Computed values

crystal	space group	theory	result
Ir3Te2Se4	C2/m, No. 12	r²SCAN	interband ε2 at 0.5 eV 0.36; interband ε2 at 0.75 eV 9.6; interband ε2 at 1 eV 19; interband ε2 at 1.25 eV 15; interband ε2 at 1.5 eV 13; interband ε2 at 2 eV 12
Sn2PdMgBa	I-4m2, No. 119	r²SCAN	interband ε2 at 0.5 eV 33; interband ε2 at 0.75 eV 21; interband ε2 at 1 eV 12; interband ε2 at 1.25 eV 7.9; interband ε2 at 1.5 eV 11; interband ε2 at 2 eV 15
LaAuSb	P63/mmc	r2SCAN+rVV10	interband ε2 at 0.5 eV 12; interband ε2 at 0.75 eV 10; interband ε2 at 1 eV 19; interband ε2 at 1.25 eV 21; interband ε2 at 1.5 eV 24; interband ε2 at 2 eV 21
Al2NiGd	Cmcm, No. 63	r²SCAN	interband ε2 at 0.5 eV 37; interband ε2 at 0.75 eV 25; interband ε2 at 1 eV 29; interband ε2 at 1.25 eV 28; interband ε2 at 1.5 eV 25; interband ε2 at 2 eV 19
VW5Al2	P-4m2	r²SCAN	interband ε2 at 0.5 eV 54; interband ε2 at 0.75 eV 51; interband ε2 at 1 eV 43; interband ε2 at 1.25 eV 39; interband ε2 at 1.5 eV 39; interband ε2 at 2 eV 28
Ti4MnIr	P4/mmm	r²SCAN	interband ε2 at 0.5 eV 73; interband ε2 at 0.75 eV 49; interband ε2 at 1 eV 33; interband ε2 at 1.25 eV 28; interband ε2 at 1.5 eV 27; interband ε2 at 2 eV 29
MoTa4Hf	C2/m, No. 12	r²SCAN	interband ε2 at 0.5 eV 79; interband ε2 at 0.75 eV 44; interband ε2 at 1 eV 28; interband ε2 at 1.25 eV 24; interband ε2 at 1.5 eV 22; interband ε2 at 2 eV 17
Al3InSr2	Cm, No. 8	r²SCAN	interband ε2 at 3 eV 18; interband ε2 at 5 eV 3.6
NiTi2As2	P63/mmc, No. 194	r²SCAN	interband ε2 at 3 eV 14; interband ε2 at 5 eV 8.0
Tl3Se4H4	P-1, No. 2	r2SCAN+rVV10	interband ε2 at 0.5 eV 1.4; interband ε2 at 0.75 eV 1.7; interband ε2 at 1 eV 2.4; interband ε2 at 1.25 eV 1.7; interband ε2 at 1.5 eV 2.1; interband ε2 at 2 eV 2.0
RhRuLaP2	I-4m2, No. 119	r²SCAN	interband ε2 at 0.5 eV 48; interband ε2 at 0.75 eV 24; interband ε2 at 1 eV 19; interband ε2 at 1.25 eV 17; interband ε2 at 1.5 eV 15; interband ε2 at 2 eV 16
PdTi3N	Pm-3m, No. 221	r²SCAN	interband ε2 at 3 eV 15; interband ε2 at 5 eV 7.8
BiPtBa	P-6m2, No. 187	r2SCAN+rVV10	interband ε2 at 0.5 eV 4.4; interband ε2 at 0.75 eV 3.3; interband ε2 at 1 eV 4.7; interband ε2 at 1.25 eV 15; interband ε2 at 1.5 eV 23; interband ε2 at 2 eV 7.9
GaAuSi	C2/m, No. 12	r²SCAN	interband ε2 at 3 eV 18; interband ε2 at 5 eV 6.3
Ca2Au4InGa3	P-4m2	r²SCAN	interband ε2 at 0.5 eV 98; interband ε2 at 0.75 eV 48; interband ε2 at 1 eV 30; interband ε2 at 1.25 eV 21; interband ε2 at 1.5 eV 16; interband ε2 at 2 eV 20
ScNbAs	Pnma	r²SCAN	interband ε2 at 3 eV 14; interband ε2 at 5 eV 8.8
lanthanum dialuminide	P63/mmc, No. 194	r²SCAN	interband ε2 at 0.5 eV 68; interband ε2 at 0.75 eV 49; interband ε2 at 1 eV 39; interband ε2 at 1.25 eV 36; interband ε2 at 1.5 eV 34; interband ε2 at 2 eV 30
CuBaAs	P63/mmc, No. 194	r2SCAN+rVV10	interband ε2 at 0.5 eV 0.27; interband ε2 at 0.75 eV 0.05; interband ε2 at 1 eV 1.1; interband ε2 at 1.25 eV 2.7; interband ε2 at 1.5 eV 4.6; interband ε2 at 2 eV 15
Pt2GaSi	Pmmn	r²SCAN	interband ε2 at 0.5 eV 38; interband ε2 at 0.75 eV 16; interband ε2 at 1 eV 8.2; interband ε2 at 1.25 eV 8.9; interband ε2 at 1.5 eV 12; interband ε2 at 2 eV 15
Zn4Au2Rh	I4/mmm, No. 139	r²SCAN	interband ε2 at 0.5 eV 94; interband ε2 at 0.75 eV 41; interband ε2 at 1 eV 24; interband ε2 at 1.25 eV 14; interband ε2 at 1.5 eV 11; interband ε2 at 2 eV 6.7
In5MoHf6	Cmmm, No. 65	r²SCAN	interband ε2 at 0.5 eV 69; interband ε2 at 0.75 eV 42; interband ε2 at 1 eV 35; interband ε2 at 1.25 eV 26; interband ε2 at 1.5 eV 22; interband ε2 at 2 eV 22
In3Au2La2	C2/m, No. 12	r²SCAN	interband ε2 at 3 eV 11; interband ε2 at 5 eV 6.6
InY4Te2	Cmcm, No. 63	r2SCAN+rVV10	interband ε2 at 0.5 eV 55; interband ε2 at 0.75 eV 25; interband ε2 at 1 eV 17; interband ε2 at 1.25 eV 12; interband ε2 at 1.5 eV 15; interband ε2 at 2 eV 10
RuNi2Hf3	P4/mmm, No. 123	r²SCAN	interband ε2 at 0.5 eV 70; interband ε2 at 0.75 eV 47; interband ε2 at 1 eV 24; interband ε2 at 1.25 eV 21; interband ε2 at 1.5 eV 19; interband ε2 at 2 eV 14
Zr2HfCaN4	Imma, No. 74	r²SCAN	interband ε2 at 0.5 eV 18; interband ε2 at 0.75 eV 6.3; interband ε2 at 1 eV 4.7; interband ε2 at 1.25 eV 2.6; interband ε2 at 1.5 eV 2.4; interband ε2 at 2 eV 1.4
NbZr3Sc	P-1, No. 2	r²SCAN	interband ε2 at 3 eV 16; interband ε2 at 5 eV 7.8
ZrHf4C4	I4/m, No. 87	r²SCAN	interband ε2 at 0.5 eV 34; interband ε2 at 0.75 eV 20; interband ε2 at 1 eV 13; interband ε2 at 1.25 eV 16; interband ε2 at 1.5 eV 17; interband ε2 at 2 eV 20
MgWPd6	P4/mmm	r²SCAN	interband ε2 at 3 eV 22; interband ε2 at 5 eV 6.4
ZnLa2Si3	P-6m2, No. 187	r²SCAN	interband ε2 at 3 eV 12; interband ε2 at 5 eV 9.3
Zn17NbSc	R3m, No. 160	r²SCAN	interband ε2 at 3 eV 30; interband ε2 at 5 eV 6.2
Os2PuSi2	I4/mmm, No. 139	r²SCAN	interband ε2 at 3 eV 13; interband ε2 at 5 eV 9.3
MgCu2-type Al2Tm	-	r²SCAN	interband ε2 at 0.5 eV 58; interband ε2 at 0.75 eV 34; interband ε2 at 1 eV 23; interband ε2 at 1.25 eV 24; interband ε2 at 1.5 eV 34; interband ε2 at 2 eV 39